compound  symmetry  case  theory  result
SnSi4Ge2C  Pm  +1% biaxial strain in the (001) plane  GGA-PBEsol  lowest optical phonon frequency at Γ (imaginary shown as negative) 52.23 cm-1
ScZr$_{4}$Cu  P4/mmm  -  r2SCAN+SOC  ΔE$_{f}$ -0.04 eV atom⁻¹